DFT results

At the HISS level, the (0 1 0) surface of Hg3 S1 Te2 (No. 36) (3.8 Å thick film) shows a computed bandgap energy of 1.92 eV. At the BEEF-vdW level, H4 Hf1 S4 Zr1 (No. 12) shows a V/N of 20.8 Å3/atom. According to r2SCAN meta-GGA, the (1 0 0) surface of Ba4 Bi1 I5 (No. 71) (7.7 Å thick film) has a work function φ of 3.06 eV. At the r2SCAN meta-GGA level, B3 C1 Co8 (No. 12) shows a V/N of 9.1 Å3/atom. According to r2SCAN+SOC, the (1 0 0) surface of Bi3 La1 (No. 139) (9.4 Å thick film) has a D(E) averaged from about 0.2 eV below to about 0.2 eV above EF of 0.680 states/eV per atom. According to DFT (PBEsol), antimony replacing silicon (Sb_Si) in Ba1 O8 Si2 U1 (No. 63) (on 1 of 4 sublattice sites) has a M_tot per cell of 1 Bohr magnetons and a largest atomic spin magnetic moment of 0.181 Bohr magnetons. According to DFT (PBEsol), the (11-20) surface of LaAgSeTe (R-3m) (7.1 Å film) has a surface energy γ of 0.47 J/m2. According to DFT-LDA, neutral ruthenium on the plutonium site (Ru_Pu) in Pu1 Ru2 (No. 227) (Ru-rich limit, 24-atom supercell) (remark: doubtful: it includes the strain energy of another functional's geometry) has a formation enthalpy of 1.90 eV. According to r2SCAN meta-GGA, YZr3 (P63/mmc) has a D(E) averaged from about 0.2 eV below to about 0.2 eV above EF of 0.820 states/eV per atom. At the r2SCAN meta-GGA level, the (100) surface of GaB2P3 (Imm2) (10.1 Å film) shows a surface energy γ of 1.18 J/m2. At the r2SCAN meta-GGA level, a neutral missing tin atom (v_Sn) (next to 4 Ge) in Ge8 Si1 Sn3 (No. 25) (periodic cell with 24 atoms) shows an average displacement of first-nearest-neighbor atoms away from the defect site of -0.214 Å and a maximum host-atom displacement of 0.351 Å. According to r2SCAN meta-GGA, the (110) surface of Zr2MoRh (Fm-3m) (6.9 Å film) has a work function φ of 4.28 eV. At the DFT (PBEsol) level, As1 Cu5 Pt6 (No. 71) (remark: without LO-TO splitting) shows a highest phonon wavenumber at q = 0 (without LO–TO splitting) of 233 cm^-1. At the r2SCAN meta-GGA level, Ba2 Fe3 La1 O9 (No. 164) shows a lattice constant a of 5.559 Å and a length of lattice vector c of 6.781 Å. According to HSE06 hybrid DFT, a (100)-oriented slab of Au2 Pd1 Sn6 (≈10-Å-thick layer with the outermost Sn substituted by Pb, indices in the ordered crystal's lattice basis) has a work function φ of 4.17 eV. According to PET-OMat-S (machine-learned potential), the (1 1 0) surface of S1 Sb2 W1 (No. 12) (15.6 Å thick film) has a surface energy γ of 0.78 J/m2. According to PET-OMat-S (machine-learned potential), SrLa4Se5 (I4/mmm) has a GH of 26.28 GPa, a polycrystalline Young's modulus (Hill) of 68.95 GPa, a C11 of 97.50 GPa, a C12 of 71.23 GPa, a C13 of 17.81 GPa and a C33 of 141.1 GPa. At the HISS level, the (100) surface of CsBi2F7 (Cmmm) (3.6 Å film) shows an electron affinity of 2.32 eV. According to HSE06 hybrid DFT, Co1 Mn3 (No. 194) has a computed bandgap energy of 0.00 eV. At the r2SCAN meta-GGA level, In2 Ir1 La1 (No. 63) shows a D(E) averaged from about 0.2 eV below to about 0.2 eV above EF of 0.486 states/eV per atom. At the r2SCAN meta-GGA level, neutral arsenic on the cadmium site (As_Cd) in chalcopyrite cadmium germanium diarsenide (No. 122) (periodic cell with 32 atoms) shows a computed energy separation between the highest filled and lowest empty states of 0.000 eV. According to DFT (PBEsol), a neutral missing palladium atom (v_Pd) (next to 5 Pd, 8 Sc and 1 Zn) in Pd3 Sc4 Zn1 (No. 123) (relative to the pure elements, supercell of 32 atoms) has a formation enthalpy of 2.43 eV. At the DFT (PBEsol) level, a neutral missing magnesium atom (v_Mg) in a sheet of Mg1 O4 Sn3 (periodic cell with 32 atoms) shows a M_tot per cell of 2 Bohr magnetons and a largest atomic spin magnetic moment of 0.113 Bohr magnetons. At the AM05 level, As1 Co1 Fe1 P1 Pd2 (No. 24) (remark: doubtful: it includes the strain energy of another functional's geometry) shows a ΔH_mix relative to FeCoPd2P2 (P-4m2) and FeCoPd2As2 (P-4m2) of -1.364 meV atom⁻¹. According to r2SCAN+SOC, a neutral missing germanium atom (v_Ge) (4-fold site) in Co1 Ge2 Ti1 (No. 129) (periodic cell with 32 atoms) has a D(E) averaged from about 0.4 eV below to about 0.4 eV above EF of 0.590 states/eV per atom. At the rev-vdW-DF2 level, arsenic replacing tellurium (As_Te) (next to 1 Hg and 3 Mg) in Hg3 Mg1 Se1 Te3 (No. 160) (on 1 of 12 sublattice sites) shows a computed energy separation between the highest filled and lowest empty states of 0.000 eV. According to HSE06 hybrid DFT, the (0 1 0) surface of Cd3 S3 Se1 Zn1 (No. 8) (8.1 Å thick film) has an ionization energy of 6.65 eV. At the r2SCAN+rVV10 level, neutral vanadium on the tellurium site in Cu3 Se2 Te2 V1 (No. 35) (periodic cell with 32 atoms) shows a M_tot per cell of 5 Bohr magnetons and a largest atomic spin magnetic moment of 3.069 Bohr magnetons. According to r2SCAN+SOC, WPd12Sn3 (P4/mmm) has a heat of formation of -0.35 eV per atom. According to optB88-vdW, neutral ruthenium on the strontium site (Ru_Sr) in Ga4 Ir1 Ru2 Sr1 (No. 166) (periodic cell with 32 atoms) has a D(E) averaged from about 0.4 eV below to about 0.4 eV above EF of 0.643 states/eV per atom. At the DFT (PBEsol) level, a neutral missing palladium atom (v_Pd) in Ba1 Pd1 Sb2 (No. 11) (periodic cell with 32 atoms) shows a D(E) averaged from about 0.4 eV below to about 0.4 eV above EF of 0.399 states/eV per atom. According to HSE06 hybrid DFT, a neutral interstitial oxygen atom (O_i) in Hf1 Zn3 Zr2 (No. 123) (relative to the pure elements, supercell of 24 atoms) (remark: doubtful: it includes the strain energy of another functional's geometry) has a formation enthalpy of -3.40 eV.